HSE06 predicts that substitutional Fe on the Zr site in ordered Hf0.5Zr0.5O2 (space group Cmmm, no. 65) (remark: this charge state isn't settled) has a distance from the Fe atom to its nearest neighbour, O (charge +2) of 1.83 Å, a displacement of the Fe atom from the lattice site (charge +2) of 0.14 Å, a distance from the Fe atom to its nearest neighbour, O (charge +1) of 1.88 Å, a displacement of the Fe atom from the lattice site (charge +1) of 0.00 Å, a distance from the Fe atom to its nearest neighbour, O (charge 0) of 1.90 Å and a displacement of the Fe atom from the lattice site (charge 0) of 0.01 Å.
r²SCAN predicts that substitutional Fe on the Sn site in rutile tin dioxide (space group P42/mnm, no. 136) (remark: this charge state isn't settled) has a distance from the Fe atom to its nearest neighbour, O (charge +1) of 1.89 Å, a displacement of the Fe atom from the lattice site (charge +1) of 0.00 Å, a distance from the Fe atom to its nearest neighbour, O (charge 0) of 1.92 Å and a displacement of the Fe atom from the lattice site (charge 0) of 0.00 Å.
HSE06 gives substitutional Fe on the In site in indium gallium zinc oxide (space group R3m, no. 160) (remark: this charge state isn't settled) a distance from the Fe atom to its nearest neighbour, O (charge +2) of 1.90 Å, a displacement of the Fe atom from the lattice site (charge +2) of 0.02 Å, a distance from the Fe atom to its nearest neighbour, O (charge +1) of 1.91 Å, a displacement of the Fe atom from the lattice site (charge +1) of 0.02 Å, a distance from the Fe atom to its nearest neighbour, O (charge 0) of 2.05 Å and a displacement of the Fe atom from the lattice site (charge 0) of 0.03 Å.
HSE06 gives Fe on Ga's site in α-Ga2O3 (space group R-3c) a distance from the Fe atom to its nearest neighbour, O (charge +2) of 1.79 Å, a displacement of the Fe atom from the lattice site (charge +2) of 0.13 Å, a distance from the Fe atom to its nearest neighbour, O (charge +1) of 1.83 Å, a displacement of the Fe atom from the lattice site (charge +1) of 0.06 Å, a distance from the Fe atom to its nearest neighbour, O (charge 0) of 1.94 Å and a displacement of the Fe atom from the lattice site (charge 0) of 0.03 Å.
DD-RSH-CAM gives Fe on Ti's site in anatase TiO2 (space group I41/amd) a distance from the Fe atom to its nearest neighbour, O (charge +2) of 1.96 Å, a displacement of the Fe atom from the lattice site (charge +2) of 0.02 Å, a distance from the Fe atom to its nearest neighbour, O (charge +1) of 1.90 Å, a displacement of the Fe atom from the lattice site (charge +1) of 0.13 Å, a distance from the Fe atom to its nearest neighbour, O (charge 0) of 1.97 Å and a displacement of the Fe atom from the lattice site (charge 0) of 0.04 Å.
r²SCAN+rVV10 gives a Fe interstitial defect in tetragonal tin monoxide a distance from the Fe atom to its nearest neighbour, O (charge +1) of 2.02 Å.
DD-RSH-CAM predicts that substitutional Fe on the Ge site in α-quartz germanium dioxide (space group P3121, no. 152) has a distance from the Fe atom to its nearest neighbour, O (charge -1) of 1.84 Å and a displacement of the Fe atom from the lattice site (charge -1) of 0.09 Å.
HSE06 predicts that a Fe interstitial defect in tetragonal barium titanate (remark: the perfect host is probably unstable at 0 K; this charge state isn't settled) has a distance from the Fe atom to its nearest neighbour, O (charge +4) of 1.78 Å, a distance from the Fe atom to its nearest neighbour, O (charge +3) of 1.81 Å, a distance from the Fe atom to its nearest neighbour, O (charge +2) of 1.89 Å and a distance from the Fe atom to its nearest neighbour, O (charge +1) of 1.93 Å.
HSE06 gives substitutional Fe on the Mg site in magnesium oxide (space group Fm-3m, no. 225) a distance from the Fe atom to its nearest neighbour, O (charge +2) of 1.89 Å, a displacement of the Fe atom from the lattice site (charge +2) of 0.00 Å, a distance from the Fe atom to its nearest neighbour, O (charge +1) of 2.05 Å, a displacement of the Fe atom from the lattice site (charge +1) of 0.00 Å, a distance from the Fe atom to its nearest neighbour, O (charge 0) of 2.10 Å and a displacement of the Fe atom from the lattice site (charge 0) of 0.00 Å.
DD-RSH-CAM predicts that substitutional Fe on the Hf site in zircon-type hafnium silicate (remark: this charge state isn't settled) has a distance from the Fe atom to its nearest neighbour, O (charge -4) of 2.12 Å and a displacement of the Fe atom from the lattice site (charge -4) of 0.12 Å.
HSE06 gives a Fe interstitial defect in tetragonal lead titanate (space group P4mm, no. 99) (remark: this charge state isn't settled) a distance from the Fe atom to its nearest neighbour, O (charge +3) of 1.81 Å, a distance from the Fe atom to its nearest neighbour, O (charge +2) of 1.87 Å, a distance from the Fe atom to its nearest neighbour, O (charge +1) of 1.97 Å and a distance from the Fe atom to its nearest neighbour, O (charge 0) of 2.01 Å.
DD-RSH-CAM gives Fe on W's site in WO3 (space group P21/c) (remark: this charge state isn't settled) a distance from the Fe atom to its nearest neighbour, O (charge +2) of 1.79 Å, a displacement of the Fe atom from the lattice site (charge +2) of 0.88 Å, a distance from the Fe atom to its nearest neighbour, O (charge +1) of 1.84 Å, a displacement of the Fe atom from the lattice site (charge +1) of 0.54 Å, a distance from the Fe atom to its nearest neighbour, O (charge -2) of 1.93 Å and a displacement of the Fe atom from the lattice site (charge -2) of 0.23 Å.